* HN(CH3)2 adsorbed on Ru(0001): rev-vdW-DF2 ΔZPE_ads 0.06 eV, net QTAIM charge on the adsorbate 0.10 e, ΔΦ upon adsorption (1 adsorbate per 1.02 nm²) -1.06 eV, upper end of the adsorbate's harmonic vibrational spectrum 3287 cm⁻¹
* ring-closed CH₂CH₂CH₂CH₂CH₂ adsorbed on the silicon-terminated (111) face of CoSi₂: rev-vdW-DF2 ΔZPE_ads 0 eV, net QTAIM charge on the adsorbate -0.05 e, ΔΦ upon adsorption (1 adsorbate per 1.12 nm²) -0.12 eV, upper end of the adsorbate's harmonic vibrational spectrum 2993 cm⁻¹
* Co(CH2CHCH2)(CO)3 adsorbed on Co/Si-terminated CoSi(100): rev-vdW-DF2 (remark: some starts fell apart, so it may be short-lived) ΔZPE_ads -0.01 eV, net QTAIM charge on the adsorbate -1.29 e, ΔΦ upon adsorption (1 adsorbate per 1.56 nm²) -0.03 eV, upper end of the adsorbate's harmonic vibrational spectrum 3122 cm⁻¹
* adsorbed MoO₂I on Mo(321): rev-vdW-DF2 (remark: some starts fell apart, so it may be short-lived) ΔZPE_ads 0.02 eV, net QTAIM charge on the adsorbate -1.91 e, ΔΦ upon adsorption (1 adsorbate per 1.11 nm²) 0.00 eV, upper end of the adsorbate's harmonic vibrational spectrum 544 cm⁻¹